DFT results

Ir3PbB (R-3m) by r²SCAN → ΔE_f -0.02 eV atom⁻¹